Calculated properties

Titanium at the antimony position (TiSb) (site 1 of 2) in trigonal GeSb4Te7 (doped with 8.33% titanium) was studied in DFT (PBE), where its net spin moment of the cell equals 1 μB and its largest spin moment on one atom equals 0.704 μB.
Within PET-OMAD-S (machine-learned potential), Al3As2P (#8) is found to have a bulk modulus of 72 GPa.